First-principles data

According to HSE06, GaAg3Ca (I4mm) has a DOS near E_F (about ±0.2 eV) of 0.340 states/eV per atom.